Al(Me-amd)(C<sub>2</sub>H<sub>5</sub>)<sub>2</sub> on the Al-terminated NiAl(100) slab, Me-amd: N,N'-dimethylacetamidinate by rev-vdW-DF2 (remark: a bond is so stretched that an adsorbate may be little more than its pieces) -> d(Al–N) in the adsorbate 2.01 Å